Nb3 Pt2 Ti4 in P-3m1, neutral interstitial H, supercell of 36 atoms / vdW-DF3-opt2 / D(E) averaged from about 0.4 eV below to about 0.4 eV above EF 0.720 states/eV per atom